DFT results

monoclinic LiO8 [C2, monoclinic], -2.4% equibiaxial strain in (001), other strain components zero
functional: PBEsol
density of states within about 0.2 eV of the Fermi level: 0.244 states/eV per atom
energy relative to the unstrained cell: 3.684 meV/atom
mean in-plane stress, positive in tension: -2.690 GPa